DFT results

- Ba2Au6AgZn(010) slab [No. 12], 10.3 Å slab: HSE06 hybrid DFT density of states within about 0.2 eV of the Fermi energy 0.334 states/eV per atom
- Mo5Ir4Ni [No. 123]: DFT-LDA density of states within about 0.2 eV of the Fermi energy 0.662 states/eV per atom
- La2NiAl4Ge2(100) slab [No. 139], 6.3 Å slab: HISS+SOC density of states within about 0.2 eV of the Fermi energy 0.309 states/eV per atom
- TaNbMoP3 [Amm2]: TASK density of states within about 0.2 eV of the Fermi energy 0.269 states/eV per atom
- Hf6C3N2O(100) slab [No. 12], 6.8 Å slab: DFT (PBEsol) density of states within about 0.2 eV of the Fermi energy 0.229 states/eV per atom
- TaRu2Ge, (100) film, about 8 Å thick (on the ordered crystal's own axes), with Fe for the outermost Ru: DFT (PBEsol) density of states within about 0.2 eV of the Fermi energy 0.773 states/eV per atom, spin polarisation in the vicinity of the Fermi level -54.81 %, highest spin magnetic moment among all atomic sites 1.626 μ_B
- Ti5Fe4Ga [P4/mmm], (101) surface, 5.7 Å film: HSE06 hybrid DFT density of states within about 0.2 eV of the Fermi energy 0.398 states/eV per atom
- Ta2NbAsP2 [No. 38]: r²SCAN+D3(BJ)-ATM density of states within about 0.2 eV of the Fermi energy 0.159 states/eV per atom
- GeSbTe3 [No. 11], 2D form, 2-layer-thick film: HSE06 hybrid DFT (remark: doubtful) density of states within about 0.2 eV of the Fermi energy 0.445 states/eV per atom
- ZrIr2Si(001) slab [No. 63], 6.9 Å slab: v2-sregTM density of states within about 0.2 eV of the Fermi energy 0.739 states/eV per atom
- HfZrCoSi2 [I-4m2], (100) surface, 3.8 Å film: DFT (PBEsol) density of states within about 0.2 eV of the Fermi energy 1.024 states/eV per atom, highest spin magnetic moment among all atomic sites 0.000 μ_B
- ScGe(101) slab [No. 141], 7.6 Å slab: r2SCAN meta-GGA density of states within about 0.2 eV of the Fermi energy 0.611 states/eV per atom
- Mg3Zn2In [P4/mmm], (110) surface, 6.9 Å film: r2SCAN meta-GGA (remark: doubtful) density of states within about 0.2 eV of the Fermi energy 0.311 states/eV per atom
- Sc2NbZn [P4/mmm], (110) surface, 4.3 Å film: r²SCAN+SOC density of states within about 0.2 eV of the Fermi energy 0.864 states/eV per atom
- Zr2Ni2Sb [P4/mbm], (100) surface, 10.2 Å film: DFT (PBEsol) density of states within about 0.2 eV of the Fermi energy 0.670 states/eV per atom
- YbPt3 [No. 221]: DFT (PBEsol) density of states within about 0.2 eV of the Fermi energy 5.105 states/eV per atom, ⟨v_F⟩ 0.755 10⁵ m/s
- Ta3Mo4, (001) film, about 11 Å thick ({100} on the underlying cubic axes), with W for the outermost Mo: r2SCAN meta-GGA density of states within about 0.2 eV of the Fermi energy 1.464 states/eV per atom
- Ta8Pt(100) slab [No. 139], 4.8 Å slab: r²SCAN+SOC density of states within about 0.2 eV of the Fermi energy 1.046 states/eV per atom
- MoCS(010) slab [No. 36], 5.0 Å slab: DFT (PBEsol) density of states within about 0.2 eV of the Fermi energy 0.307 states/eV per atom
- Hf2Zr3N4 [No. 164]: TM density of states within about 0.2 eV of the Fermi energy 0.480 states/eV per atom
- Ti8Zn [No. 139]: WC density of states within about 0.2 eV of the Fermi energy 1.316 states/eV per atom
- SrPdIn(001) slab [No. 62], 16.9 Å slab: r2SCAN meta-GGA density of states within about 0.2 eV of the Fermi energy 0.577 states/eV per atom
- TiSn2(010) slab [No. 70], 7.3 Å slab: HSE06 hybrid DFT density of states within about 0.2 eV of the Fermi energy 0.485 states/eV per atom
- Sc3Zr2N4 [No. 166]: r2SCAN meta-GGA density of states within about 0.2 eV of the Fermi energy 0.315 states/eV per atom
- AgCu4Al2, (100) film, about 8 Å thick (on the ordered crystal's own axes), with Ni for the outermost Ag: optB88-vdW density of states within about 0.2 eV of the Fermi energy 0.344 states/eV per atom
- BaZrPd2Sb2 [P-3m1], (11-20) surface, 6.8 Å film: WC density of states within about 0.2 eV of the Fermi energy 0.620 states/eV per atom
- Hf6Sn2Ge, (10-10) slab, ≈13-Å-thick layer, indices in the ordered crystal's lattice basis: HSE06 hybrid DFT density of states within about 0.2 eV of the Fermi energy 0.460 states/eV per atom
- MgNi2Si2(100) slab [No. 139], 9.5 Å slab: DFT (PBEsol) density of states within about 0.2 eV of the Fermi energy 0.429 states/eV per atom
- SrCaAg(110) slab [No. 12], 4.0 Å slab: DFT (PBEsol) density of states within about 0.2 eV of the Fermi energy 0.900 states/eV per atom
- VTi3C3N [No. 160]: vdW-DF-cx density of states within about 0.2 eV of the Fermi energy 0.343 states/eV per atom
- Ni3Bi2Te2 [No. 12]: HSE06 hybrid DFT density of states within about 0.2 eV of the Fermi energy 0.466 states/eV per atom
- LaSc2Al3(110) slab [No. 123], 12.2 Å slab: DFT-LDA density of states within about 0.2 eV of the Fermi energy 0.689 states/eV per atom